Computed values

[DFT (PBEsol)] Y8SiTe3Se3 [R-3m, No. 166], neutral Te_Se defect, 30-atom cell, from the pure elements: defect formation energy = 1.24 eV
[DFT-LDA] LiScF4 [I41/a], (001) surface, 7.5 Å film: computed direct band gap = 6.009 eV
[optB88-vdW] alpha-V2O5 [Pmmn], Sb substituting for V, 1 in 8: computed maximum gap around the Fermi energy = 1.190 eV, computed energy gap between occupied and unoccupied states = 1.190 eV [measured: undoped V2O5 (Pmmn): band gap = 2.23 eV]
[DFT (PBEsol)] Rb2KAs [Cmcm, No. 63]: computed energy gap = 0.00 eV
[r2SCAN meta-GGA] Ag2Zn3Ga2(0 0 1) [C2/m, No. 12], 13.0 Å film: mean nearest-neighbour (NN) spacing = 2.662 Å, extent of the slab's atomic coordinates along the surface normal = 11.99 Å, minimum nearest-neighbour distance = 2.626 Å
[HSE06+D3] Li2PtBr6 [P-31m, No. 162]: cell parameter a = 6.537 Å, unit-cell parameter c = 6.434 Å, density = 4.801 g/cm3, mean nearest-neighbour (NN) spacing = 2.519 Å, mean layer spacing = 6.434 Å
[HSE06 hybrid DFT] niobium monosulfide [P-3m1, No. 164], Ag_Nb defect, 1 in 18: substitutional energy = 1.87 eV
[HSE06 hybrid DFT] Ta2WMo [Fm-3m, No. 225], neutral W_Mo defect, 32-atom cell, from the pure elements (remark: doubtful: it includes the strain energy of another functional's geometry): defect formation energy = 0.21 eV